First-principles data

## C8H6Se2 (space group P21/c), under an applied pressure of 6 GPa
rVV10 results
remark: without LO-TO splitting
top zone-centre optical mode: 3207 1/cm